Al₃Sc (space group Pm3̄m, No. 221), Cl hopping between interstitial positions, in 1 bar HCl + 1 bar H₂, dilute limit assumed, compound phases excluded / r²SCAN + harmonic transition-state theory (remark: not checked against measurements) / common logarithm of the permeability coefficient in atoms per metre per second at 100 °C: -47.6 / common logarithm of the permeability coefficient in atoms per metre per second at 400 °C: -18.6 / common logarithm of the permeability coefficient in atoms per metre per second at 800 °C: -5.0
Mo (space group Im3̄m, No. 229), N hopping between interstitial positions, p(N₂) = 1 bar, dilute-solution approximation, compound formation neglected / r²SCAN + harmonic transition-state theory (remark: this method missed its lab check on diffusivities) / common logarithm of the permeability coefficient in atoms per metre per second at 100 °C: -1.0 / common logarithm of the permeability coefficient in atoms per metre per second at 400 °C: 7.5 / common logarithm of the permeability coefficient in atoms per metre per second at 800 °C: 11.5
Al₃Ru₂ (space group I4/mmm, No. 139), O hopping between interstitial positions, (001) in-plane, fastest direction overall, O₂ gas at 1 bar, extrapolated from infinite dilution assuming no compound forms / r²SCAN + harmonic transition-state theory (remark: not checked against measurements; beyond the dilute limit, so only a formal value) / common logarithm of the permeability coefficient in atoms per metre per second at 100 °C: 28.8 / common logarithm of the permeability coefficient in atoms per metre per second at 400 °C: 23.9 / common logarithm of the permeability coefficient in atoms per metre per second at 800 °C: 21.7
AlMo₃ (space group Pm3̄n, No. 223), Cl hopping between interstitial positions, p(Cl₂) = 1 bar, dilute-solution approximation, compound formation neglected / PBEsol + harmonic transition-state theory on rescaled r²SCAN geometries and vibrations (remark: not checked against measurements) / common logarithm of the permeability coefficient in atoms per metre per second at 100 °C: -68.7 / common logarithm of the permeability coefficient in atoms per metre per second at 400 °C: -30.3 / common logarithm of the permeability coefficient in atoms per metre per second at 800 °C: -12.4
Cu (space group Fm3̄m, No. 225), I hopping between interstitial positions, at rest I takes a site of Cu and pushes that atom out, under 1 bar of I2, as if the solution stayed dilute and no compound formed / RPBE + harmonic transition-state theory on rescaled r²SCAN geometries and vibrations (remark: not checked against measurements; the small cell strains the interstitial, raising its energy; the small cell strains the saddle, raising its energy) / common logarithm of the permeability coefficient in atoms per metre per second at 100 °C: -70.3 / common logarithm of the permeability coefficient in atoms per metre per second at 400 °C: -30.9 / common logarithm of the permeability coefficient in atoms per metre per second at 800 °C: -12.6
Ag (space group Fm3̄m, No. 225), O hopping between interstitial positions, p(O₂) = 1 bar, dilute-solution approximation, compound formation neglected / PBEsol + harmonic transition-state theory on rescaled r²SCAN geometries and vibrations (remark: the same calculation in r2SCAN missed its lab check on diffusivities) / common logarithm of the permeability coefficient in atoms per metre per second at 100 °C: 7.6 / common logarithm of the permeability coefficient in atoms per metre per second at 400 °C: 12.3 / common logarithm of the permeability coefficient in atoms per metre per second at 800 °C: 14.5
NTi (space group Fm3̄m, No. 225), I hopping between interstitial positions, at rest I takes a site of N and pushes that atom out, under 1 bar of I2, as if the solution stayed dilute and no compound formed / RPBE + harmonic transition-state theory on rescaled r²SCAN geometries and vibrations (remark: not checked against measurements; the small cell strains the interstitial, raising its energy; the small cell strains the saddle, raising its energy; a lower path may have been missed) / common logarithm of the permeability coefficient in atoms per metre per second at 100 °C: -222.0 / common logarithm of the permeability coefficient in atoms per metre per second at 400 °C: -115.3 / common logarithm of the permeability coefficient in atoms per metre per second at 800 °C: -65.7
AuAl2 (space group Fm-3m), O migration by the interstitial mechanism, under 1 bar of O2, as if the solution stayed dilute and no compound formed / r²SCAN+rVV10 + harmonic transition-state theory on rescaled r²SCAN geometries and vibrations (remark: not checked against measurements; beyond the dilute limit, so only a formal value) / common logarithm of the permeability coefficient in atoms per metre per second at 100 °C: 39.9 / common logarithm of the permeability coefficient in atoms per metre per second at 400 °C: 30.1 / common logarithm of the permeability coefficient in atoms per metre per second at 800 °C: 25.7
Ni₃Si (space group Pm3̄m, No. 221), N hopping between interstitial positions, in 1 bar NH₃ + 1 bar H₂, dilute limit assumed, compound phases excluded / RPBE + harmonic transition-state theory on rescaled r²SCAN geometries and vibrations (remark: not checked against measurements; reaching this path from the most stable site may cost more) / common logarithm of the permeability coefficient in atoms per metre per second at 100 °C: -27.4 / common logarithm of the permeability coefficient in atoms per metre per second at 400 °C: -4.6 / common logarithm of the permeability coefficient in atoms per metre per second at 800 °C: 6.2
Si₂Ti (space group Fddd, No. 70), He hopping between interstitial positions, with a the shortest axis and c the longest, in the fastest direction, along [001], under 1 bar of He, as if the solution stayed dilute and no compound formed / PBEsol + harmonic transition-state theory on rescaled r²SCAN geometries and vibrations (remark: not checked against measurements) / common logarithm of the permeability coefficient in atoms per metre per second at 100 °C: -38.9 / common logarithm of the permeability coefficient in atoms per metre per second at 400 °C: -14.3 / common logarithm of the permeability coefficient in atoms per metre per second at 800 °C: -2.9
AlNi₃ (space group Pm3̄m, No. 221), C hopping between interstitial positions, in 1 bar CH₄ + 1 bar H₂, dilute limit assumed, compound phases excluded / RPBE + harmonic transition-state theory on rescaled r²SCAN geometries and vibrations (remark: not checked against measurements; run without spin, though r2SCAN would give the crystal moments) / common logarithm of the permeability coefficient in atoms per metre per second at 100 °C: -17.2
Nb (space group Im3̄m, No. 229), H hopping between interstitial positions, tunneling neglected, 1 bar H₂, assuming a dilute solution and no compound formation / r²SCAN + harmonic transition-state theory (remark: this method missed its lab check on activation energies; rough, as the barrier is comparable to kT; beyond the dilute limit, so only a formal value) / common logarithm of the permeability coefficient in atoms per metre per second at 100 °C: 23.4 / common logarithm of the permeability coefficient in atoms per metre per second at 400 °C: 21.5 / common logarithm of the permeability coefficient in atoms per metre per second at 800 °C: 20.7
W (space group Im3̄m, No. 229), H hopping between interstitial positions, tunneling neglected, 1 bar H₂, assuming a dilute solution and no compound formation / r²SCAN + harmonic transition-state theory (remark: this method missed its lab check on activation energies) / common logarithm of the permeability coefficient in atoms per metre per second at 100 °C: 2.7 / common logarithm of the permeability coefficient in atoms per metre per second at 400 °C: 10.1 / common logarithm of the permeability coefficient in atoms per metre per second at 800 °C: 13.5
AlRu (space group Pm3̄m, No. 221), N hopping between interstitial positions, p(N₂) = 1 bar, dilute-solution approximation, compound formation neglected / RPBE + harmonic transition-state theory on rescaled r²SCAN geometries and vibrations (remark: not checked against measurements) / common logarithm of the permeability coefficient in atoms per metre per second at 100 °C: -18.5 / common logarithm of the permeability coefficient in atoms per metre per second at 400 °C: -2.2 / common logarithm of the permeability coefficient in atoms per metre per second at 800 °C: 5.5
Ni (space group Fm-3m), Cl migration by the interstitial mechanism, ferromagnetic, under 1 bar of Cl2, as if the solution stayed dilute and no compound formed / r²SCAN + harmonic transition-state theory on rescaled RPBE geometries and vibrations (remark: not checked against measurements; this functional tends to overestimate metals' moments) / common logarithm of the permeability coefficient in atoms per metre per second at 100 °C: -55.6 / common logarithm of the permeability coefficient in atoms per metre per second at 400 °C: -22.9 / common logarithm of the permeability coefficient in atoms per metre per second at 800 °C: -7.7
Ir (space group Fm-3m), S migration by the interstitial mechanism, under 1 bar of S2, as if the solution stayed dilute and no compound formed / r²SCAN+rVV10 + harmonic transition-state theory on rescaled r²SCAN geometries and vibrations (remark: not checked against measurements; the small cell strains the interstitial, raising its energy; the small cell strains the saddle, raising its energy) / common logarithm of the permeability coefficient in atoms per metre per second at 100 °C: -68.2 / common logarithm of the permeability coefficient in atoms per metre per second at 400 °C: -30.2 / common logarithm of the permeability coefficient in atoms per metre per second at 800 °C: -12.4
RuSi (space group Pm3̄m, No. 221), Cl hopping between interstitial positions, p(Cl₂) = 1 bar, dilute-solution approximation, compound formation neglected / PBEsol + harmonic transition-state theory on rescaled r²SCAN geometries and vibrations (remark: not checked against measurements; the small cell strains the interstitial, raising its energy; the small cell strains the saddle, raising its energy) / common logarithm of the permeability coefficient in atoms per metre per second at 100 °C: -104.6 / common logarithm of the permeability coefficient in atoms per metre per second at 400 °C: -50.1 / common logarithm of the permeability coefficient in atoms per metre per second at 800 °C: -24.8
TaC (space group Fm-3m), F migration by the interstitial mechanism, at rest F takes a site of C and pushes that atom out, under 1 bar each of HF and H2, as if the solution stayed dilute and no compound formed / PBEsol + harmonic transition-state theory on rescaled r²SCAN geometries and vibrations (remark: not checked against measurements; one saddle of the network is mostly a move of host atoms, with an assumed prefactor) / common logarithm of the permeability coefficient in atoms per metre per second at 100 °C: -76.3 / common logarithm of the permeability coefficient in atoms per metre per second at 400 °C: -34.5 / common logarithm of the permeability coefficient in atoms per metre per second at 800 °C: -15.1
NiAl (space group Pm-3m), F migration by the interstitial mechanism, under 1 bar of F2, as if the solution stayed dilute and no compound formed / RPBE + harmonic transition-state theory on rescaled r²SCAN geometries and vibrations (remark: not checked against measurements) / common logarithm of the permeability coefficient in atoms per metre per second at 100 °C: 8.7 / common logarithm of the permeability coefficient in atoms per metre per second at 400 °C: 13.0 / common logarithm of the permeability coefficient in atoms per metre per second at 800 °C: 15.0
NTi₂ (space group P4₂/mnm, No. 136), F hopping between interstitial positions, ∥ [001] (fastest axis), P_HF = P_H₂ = 1 bar, dilute behavior assumed, formation of compound phases excluded / r²SCAN+rVV10 + harmonic transition-state theory on rescaled r²SCAN geometries and vibrations (remark: not checked against measurements; beyond the dilute limit, so only a formal value) / common logarithm of the permeability coefficient in atoms per metre per second at 100 °C: 18.0
Rh (space group Fm3̄m, No. 225), H hopping between interstitial positions, tunneling neglected, 1 bar H₂, assuming a dilute solution and no compound formation / PBEsol + harmonic transition-state theory on rescaled r²SCAN geometries and vibrations (remark: the same calculation in r2SCAN missed its lab check on activation energies) / common logarithm of the permeability coefficient in atoms per metre per second at 100 °C: 11.4 / common logarithm of the permeability coefficient in atoms per metre per second at 400 °C: 15.0 / common logarithm of the permeability coefficient in atoms per metre per second at 800 °C: 16.6
Ni₂Si (space group Pnma, No. 62), O hopping between interstitial positions, along the fastest direction [010], p(O₂) = 1 bar, assuming a dilute solution and no compound formation / r²SCAN + harmonic transition-state theory (remark: not checked against measurements) / common logarithm of the permeability coefficient in atoms per metre per second at 100 °C: 1.9 / common logarithm of the permeability coefficient in atoms per metre per second at 400 °C: 8.8 / common logarithm of the permeability coefficient in atoms per metre per second at 800 °C: 12.0
Al₂Cu (space group I4/mcm, No. 140), P hopping between interstitial positions, along the fastest direction [001], p(P2) = 1 bar, assuming a dilute solution and no compound formation / RPBE + harmonic transition-state theory on rescaled r²SCAN geometries and vibrations (remark: not checked against measurements) / common logarithm of the permeability coefficient in atoms per metre per second at 100 °C: 9.9 / common logarithm of the permeability coefficient in atoms per metre per second at 400 °C: 13.4 / common logarithm of the permeability coefficient in atoms per metre per second at 800 °C: 15.0
Pd (space group Fm3̄m, No. 225), C hopping between interstitial positions, in 1 bar CH₄ + 1 bar H₂, dilute limit assumed, compound phases excluded / RPBE + harmonic transition-state theory on rescaled r²SCAN geometries and vibrations (remark: the same calculation in r2SCAN missed its lab check on diffusivities; run without spin, though r2SCAN would give the crystal moments; beyond the dilute limit, so only a formal value) / common logarithm of the permeability coefficient in atoms per metre per second at 800 °C: 15.9
TiSi (space group Pnma), N migration by the interstitial mechanism, in the fastest direction, along [010], under 1 bar of N2, as if the solution stayed dilute and no compound formed / r²SCAN+rVV10 + harmonic transition-state theory on rescaled r²SCAN geometries and vibrations (remark: not checked against measurements) / common logarithm of the permeability coefficient in atoms per metre per second at 100 °C: -1.4 / common logarithm of the permeability coefficient in atoms per metre per second at 400 °C: 7.2 / common logarithm of the permeability coefficient in atoms per metre per second at 800 °C: 11.3
TiAl3 (space group I4/mmm), B migration by the interstitial mechanism, in the fastest direction, within the (001) plane, under 1 bar each of B2H6 and H2, as if the solution stayed dilute and no compound formed / r²SCAN+rVV10 + harmonic transition-state theory on rescaled r²SCAN geometries and vibrations (remark: not checked against measurements; beyond the dilute limit, so only a formal value) / common logarithm of the permeability coefficient in atoms per metre per second at 400 °C: 11.1 / common logarithm of the permeability coefficient in atoms per metre per second at 800 °C: 17.4
AlN₂Ti (space group I4₁/amd, No. 141), O hopping between interstitial positions, at rest O takes a site of N and pushes that atom out, in the fastest direction, within the (001) plane, under 1 bar each of H2O and H2, as if the solution stayed dilute and no compound formed / PBEsol + harmonic transition-state theory on rescaled r²SCAN geometries and vibrations (remark: not checked against measurements) / common logarithm of the permeability coefficient in atoms per metre per second at 100 °C: -53.3 / common logarithm of the permeability coefficient in atoms per metre per second at 400 °C: -20.4 / common logarithm of the permeability coefficient in atoms per metre per second at 800 °C: -5.0
AlCo (space group Pm3̄m, No. 221), Cl hopping between interstitial positions, in 1 bar HCl + 1 bar H₂, dilute limit assumed, compound phases excluded / r²SCAN+rVV10 + harmonic transition-state theory on rescaled r²SCAN geometries and vibrations (remark: not checked against measurements; run without spin, though r2SCAN would give the crystal moments; the small cell strains the interstitial, raising its energy; the small cell strains the saddle, raising its energy) / common logarithm of the permeability coefficient in atoms per metre per second at 100 °C: -102.6 / common logarithm of the permeability coefficient in atoms per metre per second at 400 °C: -49.2 / common logarithm of the permeability coefficient in atoms per metre per second at 800 °C: -24.4
TiB2 (space group P6/mmm), O migration by the interstitial mechanism, in the fastest direction, within the (001) plane, under 1 bar each of H2O and H2, as if the solution stayed dilute and no compound formed / PBEsol + harmonic transition-state theory on rescaled r²SCAN geometries and vibrations (remark: not checked against measurements) / common logarithm of the permeability coefficient in atoms per metre per second at 100 °C: -55.8 / common logarithm of the permeability coefficient in atoms per metre per second at 400 °C: -22.1 / common logarithm of the permeability coefficient in atoms per metre per second at 800 °C: -6.3
Ru (space group P6₃/mmc, No. 194), C hopping between interstitial positions, ∥ [001] (fastest axis), P_CH₄ = P_H₂ = 1 bar, dilute behavior assumed, formation of compound phases excluded / r²SCAN+rVV10 + harmonic transition-state theory on rescaled r²SCAN geometries and vibrations (remark: the same calculation in r2SCAN missed its lab check on diffusivities) / common logarithm of the permeability coefficient in atoms per metre per second at 100 °C: -26.2 / common logarithm of the permeability coefficient in atoms per metre per second at 400 °C: -2.1 / common logarithm of the permeability coefficient in atoms per metre per second at 800 °C: 9.3
Ta (space group Im-3m), Cl migration by the interstitial mechanism, under 1 bar each of HCl and H2, as if the solution stayed dilute and no compound formed / PBEsol + harmonic transition-state theory on rescaled r²SCAN geometries and vibrations (remark: not checked against measurements) / common logarithm of the permeability coefficient in atoms per metre per second at 100 °C: -31.9 / common logarithm of the permeability coefficient in atoms per metre per second at 400 °C: -10.1 / common logarithm of the permeability coefficient in atoms per metre per second at 800 °C: 0.0
Al₃Ni₂ (space group P3̄m1, No. 164), O hopping between interstitial positions, fastest diffusion direction, in the (001) plane, p(H₂O) = p(H₂) = 1 bar, assuming a dilute solution and no compound formation / RPBE + harmonic transition-state theory on rescaled r²SCAN geometries and vibrations (remark: not checked against measurements; a lower path may have been missed; reaching this path from the most stable site may cost more; beyond the dilute limit, so only a formal value) / common logarithm of the permeability coefficient in atoms per metre per second at 800 °C: 15.8